Computed values

Calculations on the (211) surface of CuHg2BSe4 (I-42m) with r2SCAN+rVV10 yield a γ_surf of 0.4 J/m².
With PBEsol, we obtain for In8BiAs7 (F-43m) a formation energy from the elements of -0.1 eV atom⁻¹.